Q: What does r2SCAN+DMFT at 600 K with J = 0.9 eV, paramagnetic, with an assumed rate for phonons give for Bi5Ru2O12 [C2/m] (j: 0.9, double counting: following, bands: r2scan, kelvin: 600) (remark: sensitive to the assumed scattering)?
A: The paramagnetic-state thermoelectric power at 600 K from dynamical mean-field theory is -64.8 μV K⁻¹.